Calculated properties

crystal	symmetry	system	method	remark	energy of formation [eV]
GeSb$_2$Te$_4$	-	neutral antimony-on-germanium antisite defect ($\mathrm{Sb_{Ge}}$) in a sheet, 28-atom simulation cell, with respect to the elemental phases	BLYP	doubtful: it includes the strain energy of another functional's geometry	0.57
ZrTa4C5	R-3m	neutral Zr-on-Ta antisite (site 2 of 2), 40-atom cell, from the pure elements	PET-MAD-S 1.6 (machine-learned potential)	-	-0.60
Nb2InC MAX phase	P63/mmc	neutral N interstitial, 32-atom cell, from the pure elements	DFT (r2SCAN)	doubtful: it includes the strain energy of another functional's geometry	1.01
trigonal Mo$_2$Ta$_2$S$_7$Se	P3m1, trigonal	neutral molybdenum vacancy ($\mathrm{V_{Mo}}$) (site 2 of 2), 36-atom simulation cell, with respect to the elemental phases	DFT (LDA)	doubtful: it includes the strain energy of another functional's geometry	6.30
Ruddlesden–Popper Sr$_3$Ti$_2$O$_7$	-	neutral strontium vacancy ($\mathrm{V_{Sr}}$) (12-fold site), 24-atom simulation cell, with respect to the elemental phases	DFT (PBE)	-	8.59
hexagonal lithium cobalt niobium oxide (Li$_2$Co$_3$NbO$_8$)	P6$_3$mc, hexagonal	neutral oxygen vacancy ($\mathrm{V_{O}}$) (site 4 of 4), 28-atom simulation cell, with respect to the elemental phases	DFT (PBE)	-	3.99
Bi3Sb3Se4Te5	-	neutral Se-on-Te antisite (site 5 of 5) in a sheet, 30-atom cell, from the pure elements	MACE-MPA-0 (machine-learned potential)	-	-0.18
trigonal lithium titanium sulfide (LiTi$_3$S$_6$)	P$\bar{3}$m1, trigonal	neutral lithium-on-sulfur antisite defect ($\mathrm{Li_{S}}$) (site 3 of 3), 40-atom simulation cell, with respect to the elemental phases	PBE+D3(BJ)	-	3.81